We ran r2SCAN with HSE06 band edges on the point defect V_Br in Li2MgBr4 (space group Cmmm) (Wyckoff position 4g (0.26, 0, 0)) and found that its ε(0/1+) − Ev is 4.48 eV, its Ec − ε(0/1+) is 1.32 eV, its ε(1-/0) − Ev is 4.59 eV and its Ec − ε(1-/0) is 1.22 eV.

We ran hybrid DFT (HSE06) on the point defect Al_Sn in Cu6SnWSe8 (space group F-43m) and found that its ε(1-/0) − Ev is 0.14 eV and its Ec − ε(1-/0) is 0.91 eV.